Computed values

| Crystal | System | Functional | Remark | Result |
|---|---|---|---|---|
| a single Zn adatom on Al(100) | - | RPBE | the same calculation in r2SCAN+rVV10 missed its lab check on metal adatoms | E_ads (vs. isolated atom, negative = bound) -0.771 eV |
| gas-phase abstraction Cu(dmap)2 + CH₃ → Cu(CH₃N(CH₃)CH₂C(CH₃)O)(dmap) + CH₄ | dmap: 1-dimethylamino-2-propoxide | PBE0-D3(BJ)//ωB97X-D3(BJ) | the same calculation in ωB97M-V missed its lab check on activation energies; spin-contaminated | enthalpy barrier at 298 K with respect to the free reactants on the singlet potential energy surface 4.5 kJ/mol |